CH₃C(O)O + O → CH₂C(O)O + OH reaction with all species adsorbed on Co(0001)
functional: harmonic transition-state theory on RPBE//rev-vdW-DF2
200 °C forward rate constant per site at unit coverages, log10(k/s⁻¹): -5.3
300 °C forward rate constant per site at unit coverages, log10(k/s⁻¹): -2.4
400 °C forward rate constant per site at unit coverages, log10(k/s⁻¹): -0.3
log10 k_b (s⁻¹ per site, unit coverages) at 300 °C: 9.7

surface reaction SiH₂Cl₂_ad → SiH₂Cl_ad + Cl_ad on Si-terminated NbSi₂(101̄2) in the presence of 5.2 coadsorbed I per nm², simulation cell of 1.53 nm² in the surface plane
functional: harmonic transition-state theory on RPBE//rev-vdW-DF2
remark: the surface itself rearranges; the reactant is unbound in this method, so this means little
decadic logarithm of the forward rate coefficient in s⁻¹ at 200 °C: -4.2
decadic logarithm of the forward rate coefficient in s⁻¹ at 300 °C: -1.4
decadic logarithm of the forward rate coefficient in s⁻¹ at 400 °C: 0.5

the reaction SiCl2F* → SiClF* + Cl* on Si-terminated IrSi(011) (axes b < a < c)
functional: harmonic transition-state theory on RPBE//rev-vdW-DF2
decadic logarithm of the forward rate coefficient in s⁻¹ at 200 °C: 12.2
decadic logarithm of the forward rate coefficient in s⁻¹ at 300 °C: 12.3
decadic logarithm of the forward rate coefficient in s⁻¹ at 400 °C: 12.3
log10 k_b (s⁻¹ per site, unit coverages) at 300 °C: 6.2

the reaction C2H4* → 2 CH2* on Pt(111)
functional: harmonic transition-state theory on RPBE//rev-vdW-DF2
decadic logarithm of the forward rate coefficient in s⁻¹ at 200 °C: -8.7
decadic logarithm of the forward rate coefficient in s⁻¹ at 300 °C: -4.9
decadic logarithm of the forward rate coefficient in s⁻¹ at 400 °C: -2.2
log10 k_b (s⁻¹ per site, unit coverages) at 300 °C: 0.6
log₁₀ of the surface reaction probability per collision from the gas phase at 300 °C: -16.0

decomposition of CH₂CC* to CHCC* and H* on the Sc/Si-terminated (010) surface of ScSi indexed with c < a < b
functional: harmonic transition-state theory on RPBE//rev-vdW-DF2
decadic logarithm of the forward rate coefficient in s⁻¹ at 200 °C: 0.5
decadic logarithm of the forward rate coefficient in s⁻¹ at 300 °C: 2.7
decadic logarithm of the forward rate coefficient in s⁻¹ at 400 °C: 4.3

surface reaction CHNH* → HCN* + H* on the Ni-terminated δ-Ni₂Si(100) surface (axes b < a < c)
functional: harmonic transition-state theory on optB88-vdW//rev-vdW-DF2
remark: the same calculation in rev-vdW-DF2 missed its lab check on barriers
decadic logarithm of the forward rate coefficient in s⁻¹ at 200 °C: -0.4
decadic logarithm of the forward rate coefficient in s⁻¹ at 300 °C: 2.0
decadic logarithm of the forward rate coefficient in s⁻¹ at 400 °C: 3.8
log10 k_b (s⁻¹ per site, unit coverages) at 300 °C: 4.1

W(110) surface reaction step Al(CH₃)₂(s) + WF₆(s) → Al(CH₃)₂F(s) + WF₅(s), with (s) denoting an adsorbed surface species
functional: harmonic transition-state theory on optB88-vdW//rev-vdW-DF2
remark: the same calculation in rev-vdW-DF2 missed its lab check on barriers; an adsorbed state has a lower form, perhaps behind a barrier; only an estimate, as no saddle converged
200 °C forward rate constant per site at unit coverages, log10(k/s⁻¹): 11.9
300 °C forward rate constant per site at unit coverages, log10(k/s⁻¹): 11.7
400 °C forward rate constant per site at unit coverages, log10(k/s⁻¹): 11.7

fragmentation of surface-bound RuCl(CO) into RuCl and CO adsorbates on Al-terminated RuAl(100) after preadsorption of 5.6 × 10¹⁴ C atoms/cm², simulation cell of 1.07 nm² in the surface plane
functional: harmonic transition-state theory on r2SCAN+rVV10//rev-vdW-DF2
remark: the same calculation in rev-vdW-DF2 missed its lab check on clean surfaces' barriers; the surface itself rearranges; the layer rearranges into a higher form than its reference, and a lower one may exist; the barrier may be too high, as the path starts above the reactants' lowest state; the barrier may be too low, as DFT didn't follow the whole path
decadic logarithm of the forward rate coefficient in s⁻¹ at 200 °C: -4.7
decadic logarithm of the forward rate coefficient in s⁻¹ at 300 °C: -1.7
decadic logarithm of the forward rate coefficient in s⁻¹ at 400 °C: 0.4
log10 k_b (s⁻¹ per site, unit coverages) at 300 °C: -0.6

reaction Pt(MeCp)* → Pt* + (MeCp)* on Si-terminated PtSi(011) (axes b < a < c)
functional: harmonic transition-state theory on optB88-vdW//rev-vdW-DF2
remark: the same calculation in rev-vdW-DF2 missed its lab check on barriers; the saddle is mainly another motion than the bond's breaking
decadic logarithm of the forward rate coefficient in s⁻¹ at 200 °C: 6.8
decadic logarithm of the forward rate coefficient in s⁻¹ at 300 °C: 7.8
decadic logarithm of the forward rate coefficient in s⁻¹ at 400 °C: 8.6
log10 k_b (s⁻¹ per site, unit coverages) at 300 °C: 11.3

CH₂C(ads) → CH₂(ads) + C(ads) on Si-terminated NiSi₂(111)
functional: harmonic transition-state theory on optB88-vdW//rev-vdW-DF2
remark: the same calculation in rev-vdW-DF2 missed its lab check on barriers; the surface itself rearranges; a much lower path may exist
decadic logarithm of the forward rate coefficient in s⁻¹ at 200 °C: -12.7
decadic logarithm of the forward rate coefficient in s⁻¹ at 300 °C: -8.1
decadic logarithm of the forward rate coefficient in s⁻¹ at 400 °C: -4.9
log10 k_b (s⁻¹ per site, unit coverages) at 300 °C: 3.1

I atom transfer from adsorbed MoI₃ to the Si-terminated (112) surface of tetragonal MoSi₂, leaving MoI₂*
functional: harmonic transition-state theory on r2SCAN+rVV10//rev-vdW-DF2
remark: the same calculation in rev-vdW-DF2 missed its lab check on barriers
decadic logarithm of the forward rate coefficient in s⁻¹ at 200 °C: 12.1
decadic logarithm of the forward rate coefficient in s⁻¹ at 300 °C: 12.2
decadic logarithm of the forward rate coefficient in s⁻¹ at 400 °C: 12.2
log10 k_b (s⁻¹ per site, unit coverages) at 300 °C: 9.3

reaction Mo(PhEt)* → Mo(cyclo[C(CHCH3)CHCHCHCHCH])* + H* on Mo(321), PhEt: ethylbenzene
functional: harmonic transition-state theory on optB88-vdW//rev-vdW-DF2
remark: the same calculation in rev-vdW-DF2 missed its lab check on barriers; the barrier may be too low, as DFT didn't follow the whole path
decadic logarithm of the forward rate coefficient in s⁻¹ at 200 °C: 10.7
decadic logarithm of the forward rate coefficient in s⁻¹ at 300 °C: 11.2
decadic logarithm of the forward rate coefficient in s⁻¹ at 400 °C: 11.6
log10 k_b (s⁻¹ per site, unit coverages) at 300 °C: 4.9